First-principles data

Crystal  Space group  System  Theory  Remark  Result
AuPbBi  P3m1, No. 156  biaxially strained by +2% in the (0001) plane, cell otherwise fixed  MS0  -  density of states within about 0.2 eV of the Fermi energy 0.413 states/eV per atom; ⟨vF⟩ 9.013 10⁵ m/s; avg. in-plane stress (+ = tension) 1.492 GPa
Fe₂NiPd  P4/nmm, No. 129  -  GAM  -  density of states within about 0.2 eV of the Fermi energy 0.775 states/eV per atom; spin polarization near EF -62.15 %; largest local magnetic moment (spin contribution) 2.985 Bohr magnetons
Ga₅P₄As  R-3m, No. 166  -  r2SCAN  -  density of states within about 0.2 eV of the Fermi energy 0.458 states/eV per atom
B1 cadmium oxide  -  biaxially strained by +1.6% in the (001) plane, cell otherwise fixed  PBEsol  -  density of states within about 0.2 eV of the Fermi energy 0.228 states/eV per atom; ⟨vF⟩ 2.275 10⁵ m/s; total energy per atom referenced to zero strain 6.011 meV per atom; avg. in-plane stress (+ = tension) 4.672 GPa
A15 Mo3Si  Pm-3n  -4.5% uniaxial strain along [001]  M11-L  doubtful  density of states within about 0.2 eV of the Fermi energy 0.436 states/eV per atom
Co₂PtIr₂Al₃  Pmm2, No. 25  in the Co₂PtNi₂Al₃ lattice  MS-PBEl  -  density of states within about 0.2 eV of the Fermi energy 0.521 states/eV per atom; spin polarization near EF 15.58 %; largest local magnetic moment (spin contribution) 0.835 Bohr magnetons
MnGeSe₃  Cmcm, No. 63  -  MGGAC  -  density of states within about 0.2 eV of the Fermi energy 0.518 states/eV per atom; spin polarization near EF 40.70 %; largest local magnetic moment (spin contribution) 3.959 Bohr magnetons
AuAl₈  I4/mmm, No. 139  biaxial ε∥ = -1.5%, (100) plane  r2SCAN-L  -  density of states within about 0.2 eV of the Fermi energy 0.327 states/eV per atom
Ba₂IrPtO₆  Fm-3m, No. 225  -  r2SCAN  -  density of states within about 0.2 eV of the Fermi energy 1.107 states/eV per atom
LiS₈  Cm, No. 8  at a pressure of 3 GPa  HSE06  -  density of states within about 0.2 eV of the Fermi energy 0.140 states/eV per atom
Mn2Rh3Bi  P-3m1  -  AM05  -  density of states within about 0.2 eV of the Fermi energy 0.634 states/eV per atom; spin polarization near EF 5.35 %; largest local magnetic moment (spin contribution) 3.677 Bohr magnetons
CoNiAl₂  Fm-3m, No. 225  -  AM05  -  density of states within about 0.2 eV of the Fermi energy 0.766 states/eV per atom; largest local magnetic moment (spin contribution) 0.000 Bohr magnetons